crystal	symmetry	case	theory	remark	result
As1 F4 K1	C2	-	HSE06+BSE	-	optical transition energy (median) 9.230 eV
Al3 Ga1 S2 Se2 Te2	P1	-	PBEsol	-	optical transition energy (median) 5.095 eV; enthalpy of mixing ΔH_mix from the Cc end members Ga2SeSTe and Al2SeSTe 4.362 meV atom⁻¹
Al1 As3 Ga3 Sb1	Cm	-	SCAN0	-	optical transition energy (median) 5.311 eV
sodium hydrosulfide	Pmc21	-	GW (G0W0@HSE06)	-	optical transition energy (median) 10.54 eV
beryllium sulfide	P42/mnm	-	HSE06	-	optical transition energy (median) 8.691 eV
Cd2 Hg3 S3 Se3 Zn1	Cm	-	r2SCAN	doubtful: the k-mesh, or the interpolation on it, may be too coarse	optical transition energy (median) 4.353 eV
S6 Se2 Sn3 Ti1	R-3m	-	HLE17	-	optical transition energy (median) 3.626 eV
O8 S1 Se1 Te2	Cm	-	HSE06	-	optical transition energy (median) 7.971 eV
Mg4 O3 Se1	Pm-3m	-	HSE06+BSE	-	optical transition energy (median) 7.607 eV
SrBi2O6	P-31m	Nb substituting for Bi, 16.7% Nb	TASK	-	optical transition energy (median) 7.871 eV
silicon mononitride	Pnnm	-	MS-B86bl	-	optical transition energy (median) 8.262 eV
Ge3 O6 Sn1	R3	-	HSE06	-	optical transition energy (median) 8.559 eV